Computed values

r2SCAN with a full core hole gives an O atom (neighbours Zn at 1.85 Å (which has 3 O), Ga at 1.90 Å (5 O), Ga at 1.95 Å (4 O); 3.53 Å from the defect) at an O vacancy (charge 0; the missing O was bonded to 1 In, 1 Ga and 1 Zn; nearest metals Ga at 1.5 Å, In at 1.9 Å, Zn at 3.0 Å, Zn at 3.4 Å and Zn at 3.7 Å) in a-InGaZnO4 (low density, 5.24 g/cc) (broadening = 1 eV, energy calibrated to expt. ZnO peak) (remark: such values missed their lab check; a learned potential made the glass) an oxygen K-edge XAS onset (0.25 Mb cross-section threshold) of 532.17 eV, a center of mass of the O K-edge XAS spectrum between 528 and 548 eV of 538.75 eV, a position of the 1st of 3 absorption peaks at the O K edge of 534.3 eV, a position of the 2nd of 3 oxygen K-edge absorption peaks of 538.2 eV and an energy position of peak 3 of 3 in the O K-edge absorption spectrum of 544.4 eV.